Computed values

With r2SCAN+rVV10, we obtain for the reaction SiH4(g) + H* → SiH3* + H2(g) (exchange with a surface group; the molecule's Si atom gives one of its own H atoms to the leaving group, and takes the surface's) at a surface Si atom on Si(111) surface with H termination (in-plane supercell area 1.15 nm²) a Si-Si distance at the transition state (a bond that the reaction forms) of 4.10 Å, a Si-H distance at the transition state (a bond that the reaction forms) of 2.87 Å, a H-H distance at the transition state (a bond that the reaction forms) of 1.14 Å, a Si-H distance at the transition state (a bond that the reaction breaks, shortest of 3) of 1.50 Å, a Si-H distance at the transition state (a bond that the reaction breaks, longest of 3) of 1.65 Å and a lower bound on the transition state's imaginary frequency of 1031 cm-1.